Calculated properties

compound	symmetry	system	theory	remark	result	lab value
GaMg2CuSe4	I-42m, tetragonal	-	DFT-r2SCAN	-	computed bandgap energy 1.4 eV	-
InAg4Mg	C2/m, monoclinic	-	DFT-r2SCAN	-	density ρ 8.68 g/cm3; energy above the lowest-energy combination of other phases 8 meV per atom; DOS at the Fermi level 0.25 per eV per atom	-
Sr2YSbO6	P21/c	-	DFT-HSE06	-	computed minimum direct band gap 5.85 eV	-
Mo3Ba4O10	I4/mmm, tetragonal	-	r2SCAN+U	-	lowest optic-mode frequency ω_opt,min 55 cm-1	-
InCuTeS	I2_12_12_1, orthorhombic	(012) facet	r2SCAN+rVV10	-	surface formation energy 0.5 J/m^2	-
Pb2Sb2Te4S	P-3m1, trigonal	-	r2SCAN+rVV10	-	magnetization M 0.0 μB per atom	-
FeLiPO4	Pnma, orthorhombic	-	r2SCAN+U	-	density ρ 3.60 g/cm3; energy above the lowest-energy combination of other phases -14 meV per atom	density 3.6 g/cm³ (olivine, theoretical density)
CoTbSi3	I4mm, tetragonal	(112) facet, spin-restricted	DFT-r2SCAN	-	surface formation energy 1.4 J/m^2	-
BaGe2O5	Cmce, orthorhombic	-	DFT-HSE06	-	computed bandgap energy 4.0 eV	-
BiSeCl	Pnma	-	HSE06+D3	-	average volume per atom 25 Å^3/atom	-
SnCd6O8	Fm-3m, cubic	-	DFT-r2SCAN	-	E_form -1.4 eV per atom	-
AlCl3	C2/m, monoclinic	-	DFT-HSE06	-	computed bandgap energy 6.6 eV	-
PrVO4	I41/amd	-	Boltzmann equation in r2SCAN	-	fractional contribution of intermode tunnelling to κph at T = 300 K from the phonon Boltzmann equation in r2SCAN 3.12 %; max-to-min anisotropy ratio of the phonon thermal conductivity at 300 K from r²SCAN BTE calculations 1.34; lowest principal lattice thermal conductivity at 300 K from the phonon Boltzmann equation with r2SCAN force constants 8.35 W/m·K; r2SCAN Boltzmann-equation mean phonon linewidth relative to frequency at 300 K 1.87 %; average lattice thermal conductivity at 300 K from the Boltzmann transport equation with r2SCAN 9.29 W/m·K; average lattice thermal conductivity at 300 K for a grain size of 20 nm (r2SCAN) 3.62 W/m·K	-
Ho3WB7	Cmcm	-	DFT-r2SCAN	4f moments left out	magnetization M 0.0 μB per atom	-
CuAu-ordered In0.5Ga0.5Sb	-	-	DFT-r2SCAN	only rough, in a semimetal	principal plasma energy ratio ħω_p,mid/ħω_p,max 1	-
Ru2Lu3Ge3	Cmcm, orthorhombic	-	DFT-r2SCAN	-	density ρ 10.35 g/cm3; energy above the lowest-energy combination of other phases -4 meV per atom; E_coh per atom 5.48 eV per atom; DOS at the Fermi level 0.33 per eV per atom	-